Computed values

| compound | symmetry | functional | average of the 4 shortest interatomic distances from the Mg site [Å] |
|---|---|---|---|
| MgZn₂SSe₂ | Cm | r2SCAN | 2.526 |
| MgHg2S3 | Cc | r2SCAN | 2.451 |